Si-N cleavage by F⁻(aq) + NH<sub>4</sub>⁺(aq) in Si(OH)<sub>3</sub>-NH<sub>2</sub> (SiN cluster model), 3 additional explicit water molecules, 1 M preassociated etchant, associative pathway by ωB97M-V/C-PCM//B3LYP-D4 (remark: this method missed its lab check) => ΔG(separated reactants → reactant complex) at 25 °C 24.9 kJ mol⁻¹, first transition-state free energy with respect to infinitely separated reactants (silicon–fluorine bond formation and hydrogen transfer, 25 °C) 50.5 kJ mol⁻¹, free energy of the adduct intermediate relative to the isolated reactants at 25 °C -14.4 kJ mol⁻¹, Gibbs free energy change ΔG on going from the separated reactants to the second TS (Si–N scission) at 25 °C -10.2 kJ mol⁻¹, relative Gibbs energy of the post-reaction complex (25 °C, separated reactants as zero) -17.7 kJ mol⁻¹
aqueous cleavage of the Sb-O bond of Sb(OH)2-OSb(OH)2 (a cluster model of the native oxide of a III-V compound of Sb) by H3PO4, plus 3 explicit H2O, etchant conc. 1 M, proceeding associatively by r2SCAN-D4/SMD//B3LYP-D4 (remark: this method missed its lab check) => ΔG(separated reactants → reactant complex) at 25 °C -0.9 kJ mol⁻¹, first transition-state free energy with respect to infinitely separated reactants (antimony–oxygen bond formation and hydrogen transfer, 25 °C) 9.9 kJ mol⁻¹, free energy of the adduct intermediate relative to the isolated reactants at 25 °C -3.0 kJ mol⁻¹, relative Gibbs energy of the post-reaction complex (25 °C, separated reactants as zero) 2.6 kJ mol⁻¹
aqueous-phase scission of the scandium–oxygen bond in Sc(OH)<sub>2</sub>(H<sub>2</sub>O)-OSc(OH)<sub>2</sub>(H<sub>2</sub>O) (a molecular model for Sc<sub>2</sub>O<sub>3</sub>) by HF, microsolvated by 3 extra waters, 1 mol/L etchant, metal binds the entering ligand first by LC-ωPBE-D3(BJ)/SMD//B3LYP-D4 (remark: this method missed its lab check; includes the metal's uptake of water; the metal may hold too few waters; forms with a further bridge, which can be much lower, were left out) => ΔG(separated reactants → reactant complex) at 25 °C -67.6 kJ mol⁻¹, ΔG of TS1 for Sc-F bond formation at 25 °C with respect to the separate reactants -36.8 kJ mol⁻¹, relative free energy ΔG of IM1 at 25 °C (bond still intact, new ligand other than water at the metal centre, separated reactants taken as zero) -111.0 kJ mol⁻¹, free energy of the second transition state (2 hydrogen transfers) with respect to the isolated reactants at 25 °C -71.5 kJ mol⁻¹, Gibbs energy of the 2nd intermediate with respect to the infinitely separated reactants at 25 °C (bond retained, new group other than water coordinated to the metal) -72.1 kJ mol⁻¹, Gibbs energy ΔG of the Sc–O bond-breaking transition state TS3 at 25 °C referenced to infinitely separated reactants -58.2 kJ mol⁻¹
aqueous cleavage of the Si-Cl bond of Si(OSiH3)(OH)2-Cl (a cluster model of SiO2 with leftover Cl) by water (helped by HF), plus 3 explicit H2O, etchant conc. 1 M, proceeding associatively by r2SCAN-D4/SMD//B3LYP-D4 (remark: this method missed its lab check) => ΔG(separated reactants → reactant complex) at 25 °C 12.8 kJ mol⁻¹, first transition-state free energy with respect to infinitely separated reactants (silicon–oxygen bond formation and hydrogen transfer, 25 °C) 41.6 kJ mol⁻¹, free energy of the adduct intermediate relative to the isolated reactants at 25 °C 24.3 kJ mol⁻¹, free-energy change from the separated reactants to the second transition state (Si–Cl bond scission accompanied by hydrogen transfer) at 25 °C 25.2 kJ mol⁻¹, relative Gibbs energy of the post-reaction complex (25 °C, separated reactants as zero) -26.2 kJ mol⁻¹
the aqueous cleavage of the Si-Si bond of SiH2(SiH3)-SiH3 (a cluster model of silicon) by water (helped by H3PO4), 3 further explicit waters, etchant at 1 mol/L, direct path with no adduct by ωB97M-V/C-PCM//B3LYP-D4 (remark: this method missed its lab check) => ΔG(separated reactants → reactant complex) at 25 °C 34.3 kJ mol⁻¹, transition-state free energy relative to infinitely separated reactants at 25 °C (Si–O bond forms as Si–Si bond breaks, with 3 H transfers) 151.4 kJ mol⁻¹, relative Gibbs energy of the post-reaction complex (25 °C, separated reactants as zero) -25.9 kJ mol⁻¹
aqueous cleavage of the Sn-O bond of Sn(OH)3-OSn(OH)2CH3 (a cluster model of a tin-oxo resist) by acid hydrolysis with H3O⁺, 3 extra explicit H2O, [etchant] = 1 M, hydrolysis pathway by ωB97M-V/C-PCM//B3LYP-D4 (remark: this method missed its lab check; includes the metal's uptake of water; the metal may hold too few waters; forms with a further bridge, which can be much lower, were left out) => ΔG(separated reactants → reactant complex) at 25 °C -58.0 kJ mol⁻¹, relative Gibbs free energy of the Sn–O cleavage TS at 25 °C (separated reactants = 0) 2.2 kJ mol⁻¹, relative Gibbs energy of the post-reaction complex (25 °C, separated reactants as zero) -25.3 kJ mol⁻¹
Br<sub>2</sub>-induced oxidation in water of the Ga–Sb linkage in a Ga(OH)<sub>2</sub>(H<sub>2</sub>O)–SbH<sub>2</sub> cluster representing GaSb, 3 further explicit waters, etchant at 1 mol/L by r2SCAN-D4/SMD//B3LYP-D4 (remark: this method missed its lab check; includes the metal's uptake of water; the metal may hold too few waters) => ΔG(separated reactants → reactant complex) at 25 °C -19.3 kJ mol⁻¹, relative Gibbs energy of the post-reaction complex (25 °C, separated reactants as zero) -272.1 kJ mol⁻¹
Ge-Si bond oxidation in an aqueous medium with HO<sub>2</sub>⁻ as the oxidant (SiGe represented by a GeH(OH)<sub>2</sub>-SiH<sub>3</sub> cluster), microsolvated by 3 additional H2O, c(etchant) = 1 mol/L, oxidation in multiple steps by LC-ωPBE-D3(BJ)/SMD//B3LYP-D4 (remark: this method missed its lab check) => ΔG(separated reactants → reactant complex) at 25 °C 14.6 kJ mol⁻¹, ΔG of TS1 for Si-O bond formation at 25 °C with respect to the separate reactants 27.0 kJ mol⁻¹, ΔG of the pre-cleavage intermediate measured from the separated reactants at 25 °C 14.4 kJ mol⁻¹, Gibbs energy of the second transition state relative to the separated reactants (Ge-O forms, Ge-Si breaks and O-O breaks, 25 °C) 65.6 kJ/mol, relative Gibbs energy of the post-reaction complex (25 °C, separated reactants as zero) -455.9 kJ mol⁻¹
aqueous oxidation of the Si-H bond of Si(OSiH3)3-H (a cluster model of silicon's native oxide) by H2O2 with F⁻, 1 mol dm⁻³ preassociated etchant, 3 further water molecules treated explicitly, oxidation in more than one elementary step by LC-ωPBE-D3(BJ)/SMD//B3LYP-D4 (remark: this method missed its lab check) => ΔG(separated reactants → reactant complex) at 25 °C 33.7 kJ mol⁻¹, first transition-state free energy with respect to infinitely separated reactants (silicon–oxygen bond formation and hydrogen transfer, 25 °C) 60.2 kJ mol⁻¹, free energy of the adduct intermediate relative to the isolated reactants at 25 °C 54.1 kJ mol⁻¹, Gibbs energy of the second transition state relative to the separated reactants (H-O forms, Si-H breaks, O-O breaks and 2 H transfers, 25 °C) 131.9 kJ/mol, relative Gibbs energy of the post-reaction complex (25 °C, separated reactants as zero) -428.3 kJ mol⁻¹
aqueous-phase Si–Si bond scission in the SiH(SiH<sub>3</sub>)<sub>2</sub>-SiH<sub>3</sub> cluster model of Si through acid hydrolysis by H<sub>3</sub>O⁺, direct reaction in 1 M etchant without forming an adduct, 3 extra explicit solvent waters by LC-ωPBE-D3(BJ)/SMD//B3LYP-D4 (remark: this method missed its lab check; probably too high, as the hydronium must stay beside the bond) => ΔG(separated reactants → reactant complex) at 25 °C 31.3 kJ mol⁻¹, transition-state free energy relative to infinitely separated reactants at 25 °C (Si–O bond forms as Si–Si bond breaks, with 2 H transfers) 198.7 kJ mol⁻¹, relative Gibbs energy of the post-reaction complex (25 °C, separated reactants as zero) 5.1 kJ mol⁻¹
HF-induced Ge-H cleavage in GeH(GeH<sub>3</sub>)<sub>2</sub>-H (Ge cluster model, aqueous), direct reaction in 1 M etchant without forming an adduct, 3 extra explicit solvent waters by DLPNO-CCSD(T)/CBS//B3LYP-D4 plus ωB97M-V/SMD solvation (remark: this method missed its lab check) => ΔG(separated reactants → reactant complex) at 25 °C 31.8 kJ mol⁻¹, free energy barrier measured from the isolated reactants at 25 °C for forming Ge–F and breaking Ge–H with 4 H transfers 168.3 kJ mol⁻¹, relative Gibbs energy of the post-reaction complex (25 °C, separated reactants as zero) 21.7 kJ mol⁻¹
OH⁻-mediated Ge–Si bond scission in the SiGe model cluster GeH<sub>3</sub>-SiH<sub>3</sub> in water, direct reaction in 1 M etchant without forming an adduct, 3 extra explicit solvent waters by ωB97M-V/SMD//B3LYP-D4 (remark: this method missed its lab check) => ΔG(separated reactants → reactant complex) at 25 °C 30.9 kJ mol⁻¹, Gibbs free energy change from the isolated reactants to the first transition state, where the germanium–oxygen bond forms and the germanium–silicon bond breaks, at 25 °C 112.9 kJ mol⁻¹, free energy at 25 °C of the bond-cleaved intermediate with a new group on the centre, relative to the isolated reactants 98.6 kJ mol⁻¹, Gibbs free energy change from the isolated reactants to the second transition state (hydrogen transfer) at 25 °C 109.7 kJ mol⁻¹, relative Gibbs energy of the post-reaction complex (25 °C, separated reactants as zero) 17.0 kJ mol⁻¹